Within DFT (r2SCAN), Y2CoAu in Amm2 is found to have a nearest neighbours (Co–Au) of 2.76 Å, a nearest neighbours (Y–Co) of 2.94 Å and a nearest neighbours (Y–Au) of 2.95 Å.